DFT results

## substitutional La on the Hf site in the TiN(111)/m-HfO$_{2}$(001)/TiN(111) metal–insulator–metal stack, interface 1, 2.7 Å from the electrode's outermost plane, site with 6 O neighbours, 6.3×10¹³ per cm²
LAK results
remark: one site in one model; only its sign was checked against measurements
ΔΦ$_{e}$, positive for increasing effective work function: 0.22 eV